According to r2SCAN+D3(BJ), the point defect S(Cl) (3-fold site) in NaAgCl6 (space group P-1) (substituted fraction x = 1/24) has a net spin moment of the cell of 1 μB and a largest spin moment on one atom of 0.629 μB.
According to AM05, TaSi2 (space group P3_112) has a density of states within about 0.4 eV of the Fermi level of 0.303 states/eV per atom.
At the LDA level, a sheet of In2TeSe (space group Cm) (2 layers) (remark: doubtful) shows an electron affinity of 4.2 eV.
At the r²SCAN level, the point defect Fe(Zn) in orthorhombic perovskite ZnGeO3 (substituted fraction x = 1/8) shows a net spin moment of the cell of 4.074 μB and a largest spin moment on one atom of 3.565 μB.
According to HSE06, Zr substituting for Pa in Pa (space group I4/mmm) (1 in 32) has a density of states within about 0.4 eV of the Fermi level of 1.399 states/eV per atom.
At the PBEsol level, the point defect Cr(Mo) (site 1 of 2) in δ-MoN (space group P6_3mc) (substituted fraction x = 1/16) shows a substitution energy of 0.1 eV.
According to rev-vdW-DF2, the neutral point defect Vac(Pd) in Ca2PdCuAl4 (space group Amm2) (32-atom supercell, referenced to the pure elements) (remark: doubtful: it includes the strain energy of another functional's geometry) has a defect formation energy of 2.6 eV.
According to r2SCAN+SOC, the point defect Hf(Ti) (site 1 of 3) in TaTi5C4Si2 (space group P-3m1) (substituted fraction x = 1/20) has a density of states within about 0.4 eV of the Fermi level of 0.309 states/eV per atom.
At the LDA level, the point defect Zr(V) in Ba3V2O8 (space group R-3m) (substituted fraction x = 1/4) (remark: doubtful: it includes the strain energy of another functional's geometry) shows a substitution energy of 2.2 eV.
At the PBEsol level, the SrSeO3 (100) surface (space group Pnma) (6.2 Å thick) shows a surface energy of 0.3 J/m².
According to r2SCAN+rVV10, the Li2CdGe (110) surface (space group Fm-3m) (4.5 Å thick) (remark: doubtful: it includes the strain energy of another functional's geometry) has a surface energy of 0.6 J/m².
According to r²SCAN, the point defect W(V) in V2Pd9Al (space group P4/mmm) (substituted fraction x = 1/8) has a lattice constant a of 3.863 Å, a lattice constant c of 11.71 Å, a mean distance from the doped site to its 12 nearest neighbours of 2.721 Å and a change in volume per atom of 0.383 %.
At the PBEsol+SOC level, a film with its surfaces parallel to the (100) planes of CeCu2Si2 (thickness ~8 Å, Y replacing the outermost Ce atoms) shows a density of states within about 0.2 eV of the Fermi level of 0.995 states/eV per atom.
According to HSE06, the point defect Se(Bi) in hexagonal K3Bi (space group P6_3/mmc) (substituted fraction x = 1/6) has a theoretical widest gap near the Fermi level of 0.237 eV and a theoretical gap between filled and empty levels of 0.000 eV.
According to HSE06, Ca5Ag (space group C2/m) has a theoretical band gap of 0.0 eV.
According to HSE06, Ni4CoAu2In3 (space group Pm) has a density of states within about 0.4 eV of the Fermi level of 0.393 states/eV per atom, a spin polarisation near the Fermi level of -6.42 %, a largest spin moment on one atom of 2.046 μB and an energy of mixing from Ni4Au3In3 and Ni4Co3In3 in the P2/m structure of 27.47 meV/atom.
According to PBEsol, MnFeCoNi (space group P3m1) has an energy of formation of 0.0 eV per atom.
According to r²SCAN, the point defect Si(Bi) (9-fold site) in Ba10Bi4O3 (space group I4/mmm) (substituted fraction x = 1/8) has a density of states within about 0.4 eV of the Fermi level of 0.432 states/eV per atom.
At the r2SCAN+rVV10 level, the (100) surface of VBiO3 (space group Pnma) (11.2 Å film) shows a largest spin moment on one atom of 1.643 μB.
According to SevenNet-l3i5 (machine-learned potential), the point defect Lu(Sc) in ScCo4Sb2 (space group P4_2/mnm) (substituted fraction x = 1/4) has a substitution energy of 0.0 eV.
According to PBEsol, the WRu2Zn (110) surface (space group Fm-3m) (6.4 Å thick) (remark: doubtful) has a density of states within about 0.2 eV of the Fermi level of 0.890 states/eV per atom.
According to MACE-MPA-0 (machine-learned potential), the BaSn2O3 (110) surface (space group C2/c) (15.0 Å thick) has a surface energy of 0.3 J/m².
According to HLE17, MgBi4O8 (space group P-1) (remark: doubtful) has a theoretical widest gap near the Fermi level of 1.312 eV.
At the BEEF-vdW level, the (110) surface of Mg5Rh4In (space group P4/mmm) (8.8 Å film) shows a density of states within about 0.2 eV of the Fermi level of 0.619 states/eV per atom.